Calculated properties

According to PBEsol, Li₂CdSnS₄ (Pmn2₁, orthorhombic) ((010)-plane biaxial strain: +3%, cell clamped out of plane) has a calculated bandgap energy of 1.77 eV. In experiments on unstrained Li2CdSnS4 (orthorhombic, Pmn21), the band gap is 3.26 eV.
According to HSE06+D3(BJ), a two-dimensional (2D) nanosheet of GeSSe has a calculated min. direct gap of 1.433 eV.
According to PBE, Sc2GeSiO7 (Cm) has an elastic Debye temperature θD of 578.8 K.
At the r2SCAN level, ZrMoN₂ (P3̄m1, trigonal) (P3̄m1 ordering, 8% unlike pairs) shows a mass per unit volume of 7.976 g/cm3, a ⟨dNN⟩ of 2.240 Å, a cell parameter a of 3.008 Å and a length of lattice vector c of 17.16 Å.